r2SCAN predicts that CaAg₂Ge [Cm] has an interband part of Im ε(ω) at a photon energy of 3 eV of 13 and an interband part of Im ε(ω) at a photon energy of 5 eV of 4.6.
r2SCAN predicts that Fe₄P₆ON₁₂ [I4̄3m] has a shortest P–N bond length of 1.63 Å and a shortest Fe–O bond length of 2.03 Å.
r2SCAN+rVV10 shifted to the HSE06 gap gives C₃₀H₃₀Gd₂N₂O₁₆ [P1̄] a n at 589 nm along the indicatrix axis 44° from the crystallographic c axis of 1.73, a refractive index at 589 nm nearly normal to the bc plane of 1.76 and an index of refraction at 589 nm along a principal axis tilted 16° from b of 1.79.
r2SCAN predicts that LaPt₂Sn [P6₃/mmc] has a Re(ε) at 633 nm of -2.2 and an imaginary dielectric function ε2(633 nm) of 9.0.
r2SCAN gives CaMg₃Ga₄ [P4/mmm] an interband part of Im ε(ω) at a photon energy of 0.5 eV of 128, an interband part of Im ε(ω) at a photon energy of 0.75 eV of 79, an interband part of Im ε(ω) at a photon energy of 1 eV of 55, an interband part of Im ε(ω) at a photon energy of 1.25 eV of 34, an interband part of Im ε(ω) at a photon energy of 1.5 eV of 21 and an interband part of Im ε(ω) at a photon energy of 2 eV of 8.5.
r2SCAN predicts that Sc₅CAs₂ [Pbam] has a Sc 3d partial density of states at the Fermi level per eV per Sc atom of 0.77, a C 2p partial density of states at the Fermi level per eV per C atom of 0.093, an As 4s partial density of states at the Fermi level per eV per As atom of 0.005 and an As 4p partial density of states at the Fermi level per eV per As atom of 0.040.
r2SCAN predicts that Zr2TiPd9 [P4/mmm] has a per-atom electron population of the occupied Zr(4d) states of 2.8, an occupied Zr 4d band center relative to the Fermi level of -3.92 eV, a per-atom electron population of the occupied Ti(3d) states of 2.6, an occupied Ti 3d band center relative to the Fermi level of -3.00 eV, a per-atom electron population of the occupied Pd(4d) states of 9.3 and an occupied Pd 4d band center relative to the Fermi level of -3.94 eV.
r2SCAN gives Rb₄PtO₄ [I4/m] a μ_0M_s of 0.13 T and a spin polarization P at the Fermi energy of -100 %.
r2SCAN+rVV10 gives TlAgB₂Cl₈ [R3̄] a Bader volume averaged over Tl sites of 29.2 Å³, a Bader volume averaged over Ag sites of 19.6 Å³, a Bader volume averaged over B sites of 2.5 Å³ and a Bader volume averaged over Cl sites of 26.9 Å³.
r2SCAN+rVV10 gives C₁₈H₂₄Cl₂N₄O₂ [P1̄] a calculated band gap of 3.86 eV.
r2SCAN+rVV10 gives RbFeS₂ [Immm] a per-atom electron population of the occupied Rb(4p) states of 6.0, a DOS-weighted average of E − E_VBM over occupied Rb 4p states of -10.74 eV, a per-atom electron population of the occupied Fe(3d) states of 6.3, a DOS-weighted average of E − E_VBM over occupied Fe 3d states of -3.63 eV, a per-atom electron population of the occupied S(3p) states of 4.9 and a DOS-weighted average of E − E_VBM over occupied S 3p states of -2.57 eV.
r2SCAN+rVV10 gives YAsTe [Pnma] a single-crystal elastic constant C11 of 127 GPa, a single-crystal elastic constant C12 of 55.2 GPa, a single-crystal elastic constant C13 of 38.4 GPa, a single-crystal elastic constant C22 of 132 GPa, a single-crystal elastic constant C23 of 37.3 GPa and a single-crystal elastic constant C33 of 125 GPa.